Q: What does r²SCAN+rVV10 give for Ru_5 cluster on the clean IrO$_{2}$(110) surface (most favorable lying-down configuration) (remark: may include a change of the surface itself; the thin slab distorts)?
A: The shortest Ru-Ru distance within the cluster is 2.27 Å, the shortest distance to a surface O atom is 1.98 Å, the net Bader charge on the cluster is 2.35 e, the net Hirshfeld spin moment on the cluster is 2.0 μB and the adhesion energy against the free cluster frozen in this shape (positive if bound) is 14.45 eV.

Q: What does r²SCAN+rVV10 give for the Ru_2 cluster on a 1T-PtSe$_{2}$ monolayer (minimum-energy piled-up or vertical arrangement)?
A: The shortest Ru-Ru distance within the cluster is 2.21 Å, the shortest distance to a surface Se atom is 2.40 Å, the net Bader charge on the cluster is 0.34 e, the net Hirshfeld spin moment on the cluster is 3.3 μB and the adhesion energy against the free cluster frozen in this shape (positive if bound) is 2.81 eV.

Q: What does r²SCAN+rVV10 give for Ru 5-atom cluster supported on TiN(111) with a complete NH layer occupying the next layer of N sites (most favorable lying-down configuration) (remark: an idealized termination)?
A: The shortest Ru-Ru distance within the cluster is 2.25 Å, the shortest distance to a surface N atom is 2.00 Å, the net Bader charge on the cluster is 1.56 e, the net Hirshfeld spin moment on the cluster is 1.8 μB and the adhesion energy against the free cluster frozen in this shape (positive if bound) is 5.16 eV.

Task: estimate the PBEsol result for Ru_3 cluster on the clean Ta-terminated θ-TaN(0001) surface (most favorable lying-down configuration).
Answer: shortest Ru-Ru distance within the cluster 2.86 Å, shortest distance to a surface Ta atom 2.49 Å, net Bader charge on the cluster -2.05 e, net Hirshfeld spin moment on the cluster 0.0 μB and adhesion energy against the free cluster frozen in this shape (positive if bound) 17.19 eV